Mg9LaSc2 (C2/m, #12), Ti_Sc center, 1 in 6 | HSE06 hybrid DFT | electronic density of states near the Fermi level (within about 0.4 eV): 0.604 states/eV per atom | spin polarization near the Fermi level: 1.87 % | net spin magnetization integrated over the cell: 3.615 μ_B | largest single-site spin moment (m_max): 2.072 μ_B
TiAu2 (I4/mmm, #139) | r2SCAN+rVV10 | electronic density of states near the Fermi level (within about 0.4 eV): 0.507 states/eV per atom | spin polarization near the Fermi level: 42.55 % | largest single-site spin moment (m_max): 0.481 μ_B
Ag4InSnSb2 (Pmm2) | DFT-LDA | electronic density of states near the Fermi level (within about 0.4 eV): 0.378 states/eV per atom
Ga3Al3N4P2 (P3m1, #156), neutral Ga_P center (site 1 of 2), 36-atom cell | DFT (PBEsol) | electronic density of states near the Fermi level (within about 0.4 eV): 0.095 states/eV per atom
Zn3TaNb2F18 (Immm, #71) | DFT (PBEsol) (remark: doubtful: the average over energy may be far from the value at the Fermi level itself, and can even change the other way) | electronic density of states near the Fermi level (within about 0.4 eV): 1.012 states/eV per atom
Sc3Rh2Al (P4/mmm, #123), neutral V_Rh center, 24-atom cell | DFT (PBEsol) | electronic density of states near the Fermi level (within about 0.4 eV): 0.605 states/eV per atom
MgCu2 (P6_3/mmc, #194) | DFT (PBEsol) | electronic density of states near the Fermi level (within about 0.4 eV): 0.370 states/eV per atom
WNi7 (P-6m2, #187), neutral V_Ni center (site 3 of 3), 24-atom cell | HSE06 hybrid DFT (remark: doubtful: the average over energy may be far from the value at the Fermi level itself, and can even change the other way) | electronic density of states near the Fermi level (within about 0.4 eV): 0.586 states/eV per atom
La4AlIn3O4 (I4mm, #107) | vdW-DF-C09 | electronic density of states near the Fermi level (within about 0.4 eV): 0.440 states/eV per atom
post-perovskite calcium iridate, S_O center (4-fold site), 1 in 18 | DFT (PBEsol) | electronic density of states near the Fermi level (within about 0.4 eV): 0.525 states/eV per atom
Nb3S4 (P6_3/m, #176) | WC | electronic density of states near the Fermi level (within about 0.4 eV): 0.448 states/eV per atom
YMn2B2 (I4/mmm, #139) | HSEsol | electronic density of states near the Fermi level (within about 0.4 eV): 0.307 states/eV per atom | spin polarization near the Fermi level: -14.44 % | largest single-site spin moment (m_max): 2.659 μ_B
Mo3Zn (Pm-3n), W substituting for Mo, 1 in 24 | HISS | electronic density of states near the Fermi level (within about 0.4 eV): 0.460 states/eV per atom
Pd15AgSn4 (P4/mmm, #123) | r2SCAN meta-GGA | electronic density of states near the Fermi level (within about 0.4 eV): 0.600 states/eV per atom
ZrNi2Si2 (I4/mmm, #139), Ge_Ni center, 1 in 10 | vdW-DF2 | electronic density of states near the Fermi level (within about 0.4 eV): 0.449 states/eV per atom
Hf3TiN4 (C2/m, #12) | DFT (PBEsol) | electronic density of states near the Fermi level (within about 0.4 eV): 0.354 states/eV per atom
Ti3TaWC5 (R3m, #160), neutral V_Ta center, 40-atom cell | HISS | electronic density of states near the Fermi level (within about 0.4 eV): 0.167 states/eV per atom
Cu2SiTe3 (Cm) | r2SCAN+SOC | electronic density of states near the Fermi level (within about 0.4 eV): 0.152 states/eV per atom
Hf3Rh3Ni2B (P-62m, #189), neutral Rh_Hf center, 27-atom cell | r2SCAN meta-GGA | electronic density of states near the Fermi level (within about 0.4 eV): 0.429 states/eV per atom
Sr2IrNi (R3m, #160), Rh_Ir center, 1 in 7 | HSEsol | electronic density of states near the Fermi level (within about 0.4 eV): 0.554 states/eV per atom
RhPt2In4 (C2/m, #12) | r2SCAN+rVV10 | electronic density of states near the Fermi level (within about 0.4 eV): 0.455 states/eV per atom
Ta3Mn7FeAl (P3m1), neutral Ta vacancy (next to 3 Al, 3 Fe, 9 Mn and 1 Ta), 36-atom cell | r2SCAN meta-GGA | electronic density of states near the Fermi level (within about 0.4 eV): 0.916 states/eV per atom | spin polarization near the Fermi level: 15.07 % | net spin magnetization integrated over the cell: 37.45 μ_B | largest single-site spin moment (m_max): 2.143 μ_B
Au2GaSn2 (Cmc21), Cd substituting for Ga, 1 in 6 | r2SCAN+D3(BJ) | electronic density of states near the Fermi level (within about 0.4 eV): 0.296 states/eV per atom
Ge5Si2C (Cmm2, #35) | r2SCAN meta-GGA (remark: doubtful) | electronic density of states near the Fermi level (within about 0.4 eV): 0.065 states/eV per atom